Computed values

- monoclinic lithium tetrabromogallate (LiGaBr4) (P21/c, #14), (10-3) facet: r2SCAN+rVV10 (remark: perhaps lowered by a distortion) surface energy per unit area 0.2 J/m^2